At the r2SCAN level, V2CO in R3m (remark: doubtful) shows a phonon contribution to the basal-plane electrical resistivity at room temperature of 54.44 micro-ohm cm, a phonon-limited resistivity along the c axis at room temperature of 123.5 micro-ohm cm, an electron-phonon interaction constant lambda of 1.416 and an electronic mean free path at room temperature of 1.296 nm.